rhombohedral ordered InAs₀.₅Sb₀.₅ (space group R3̄m); PBEsol; Θ_D (elastic): 209.1 K
tetragonal NbAu (space group P4/mmm); HSE06; Θ_D (elastic): 306.7 K
rhombohedral Y₂Se₃ (space group R3̄c); PBEsol; Θ_D (elastic): 223.1 K
orthorhombic ordered CdS₀.₇₅Te₀.₂₅ (space group Pmn2₁); PET-OMat-S (machine-learned potential); Θ_D (elastic): 198.4 K
Sn3Ge3Si2 (space group Pmm2); PET-OMat-S (machine-learned potential); Θ_D (elastic): 279.3 K
BaMgTl2Cl6 (space group R-3); HSE06; Θ_D (elastic): 144.4 K
tetragonal LiIn₂AsTe₂ (space group I4̄m2); LDA+SOC; Θ_D (elastic): 178.1 K
tetragonal BaSr₃Br₄I₄ (space group I4mm); PBEsol; Θ_D (elastic): 142.0 K
In2Ga2P3Sb (space group R3m); PBEsol; Θ_D (elastic): 300.3 K
monoclinic CaWO₄ (space group P2/c); PBEsol; Θ_D (elastic): 336.0 K; vs experimental value: CaWO4 (tetragonal, I41/a): Debye temperature = 349.5 K (293 K, from elastic constants, Hill average of measured adiabatic single-crystal elastic constants)
orthorhombic FeS₂, at p = 8 GPa; r2SCAN; Θ_D (elastic): 758.3 K; vs experimental value: FeS2 (Pa-3) at ambient pressure: Debye temperature = 630 K (calorimetric, Debye fit near T/theta = 0.3)
orthorhombic NbMo₅PtCu (space group Pmm2); PBEsol; Θ_D (elastic): 396.6 K
orthorhombic PtNi₃Al₄ (space group Cmmm); PBEsol; Θ_D (elastic): 426.8 K
orthorhombic CuPd₂Al₄ (space group Cmmm); PBEsol; Θ_D (elastic): 441.9 K
CaMgTe2 (space group R-3m); LDA; Θ_D (elastic): 271.3 K
trigonal La₃ScS₆ (space group P3m1); PBEsol; Θ_D (elastic): 218.3 K
orthorhombic CaPtO₃ (space group Cmcm); PBEsol; Θ_D (elastic): 446.1 K
orthorhombic AgAl (space group Pmma); r2SCAN; Θ_D (elastic): 323.6 K
tetragonal Ni₂AgZn (space group P4/mmm); HSE06; Θ_D (elastic): 344.5 K
defect chalcopyrite CdAl₂Te₄ (space group I4̄); PBEsol; Θ_D (elastic): 192.0 K
hexagonal KScTe₂ (space group P6₃/mmc); HSEsol; Θ_D (elastic): 224.8 K
tetragonal MgAg₂SiS₄ (space group I4̄); PBEsol; Θ_D (elastic): 259.6 K
tetragonal Sr₄OSe₃ (space group P4/mmm); PBEsol; Θ_D (elastic): 285.1 K
PbSiO4 (space group C2221); r2SCAN; Θ_D (elastic): 202.4 K
Ti3Ta3Si4 (space group Amm2); PBEsol; Θ_D (elastic): 496.5 K
orthorhombic WTiV₂C₄ (space group Pmm2); PBEsol; Θ_D (elastic): 569.6 K
rhombohedral RbBrCl₂ (space group R3̄m); PBEsol; Θ_D (elastic): 146.2 K
tetragonal TiPtRu₂ (space group P4/mmm); PBEsol; Θ_D (elastic): 457.2 K
monoclinic ordered Ga₀.₅Al₀.₅As (space group P2/m); PET-OMAD-S (machine-learned potential); Θ_D (elastic): 303.1 K
orthorhombic Mo₄SiCN₂ (space group Pmm2); PBEsol; Θ_D (elastic): 664.4 K
orthorhombic Li₅AgCu₄ (space group Cmmm); PET-MAD-S 1.6 (machine-learned potential); Θ_D (elastic): 311.9 K
trigonal PdCd₂ (space group P3̄m1); HSE06; Θ_D (elastic): 162.8 K